DFT results

compound, space group, system, theory, surface energy γ [J/m^2]
tetragonal NiCs2Br5(100), I4mm, film thickness 11.3 Å, PET-OMat-S (machine-learned potential), 0.08